DFT results

| Crystal | Space group | System | Method | Mean atomic volume [Å3/atom] |
|---|---|---|---|---|
| BaZn3Al | I4mm, No. 107 | - | DFT-r2SCAN | 22.4 |
| AgCuHgGeSe4 | I-4, No. 82 | -0.5% biaxial strain parallel to (100) | PET-MAD-S 1.6+D3(BJ) (machine-learned potential) | 24.3 |